Computed values

monoclinic Ba(N3)2 (space group P21/m), using r2SCAN+D4 cell and atomic positions by DFT-r2SCAN (remark: of the electrons alone, at long wavelengths) -> refraction index 1.72, double refraction 0.313
B2 TlBr by r2SCAN+D3 (remark: of the electrons alone, at long wavelengths) -> refraction index 2.37, double refraction 0.000 [expt.: refractive index = 2.3 (at 750 nm)]
tetragonal BaO2 (space group I4/mmm), on the r2SCAN+D4 structure by DFT-r2SCAN (remark: of the electrons alone, at long wavelengths) -> refraction index 1.84, double refraction 0.0727 [expt.: refractive index = 1.85 (at 589 nm, greatest principal value)]
monoclinic CaV2O6 (space group C2/m) by r2SCANh (remark: of the electrons alone, at long wavelengths) -> refraction index 1.88, double refraction 0.199
aragonite (CaCO3), r²SCAN-relaxed geometry by DFT-HSE06 (remark: on the structure from r²SCAN, of the electrons alone, at long wavelengths) -> refraction index 1.63, double refraction 0.150 [expt.: refractive index = 1.63 (aragonite, at 589 nm, single value), size of the birefringence = 0.155 (aragonite, at 589 nm, gamma minus alpha)]
Sr3Ga3TaSi2O14 (space group P321) by PBE0 (remark: of the electrons alone, at long wavelengths) -> refraction index 1.76, double refraction 0.0488
B1 CdO by HSEsol (remark: of the electrons alone, at long wavelengths) -> refraction index 2.28, double refraction 0.000 [expt.: refractive index = 2.49 (monteponite (halite type), at 589 nm)]
monoclinic BaSm2Ti4O12 (space group Pm), using r2SCAN+D4 cell and atomic positions by DFT-r2SCAN (remark: of the electrons alone, at long wavelengths) -> refraction index 2.35, double refraction 0.0640
antiferroelectric orthorhombic PbHfO3, using r2SCAN+D4 cell and atomic positions by DFT-r2SCAN (remark: of the electrons alone, at long wavelengths) -> refraction index 2.36, double refraction 0.0408
rock-salt CoO (space group Fm-3m) by PBE+U (remark: of the electrons alone, at long wavelengths) -> refraction index 2.49, double refraction 0.0128 [expt.: refractive index = 2.33 (B1, at 589 nm)]
beryllonite (NaBePO4) by DFT-HSE06 (remark: of the electrons alone, at long wavelengths) -> refraction index 1.54, double refraction 0.00937 [expt.: refractive index = 1.56 (beryllonite, single crystal, at 589 nm, single value for birefringent crystal), size of the birefringence = 0.009 (beryllonite, single crystal, at 589 nm)]
1T-SnS2 by DFT-HSE06 (remark: of the electrons alone, at long wavelengths) -> refraction index 2.30, double refraction 0.719 [expt.: refractive index = 2.85 (in the basal plane), size of the birefringence = 0.69 (CdI2 type, single crystal, at 690 nm)]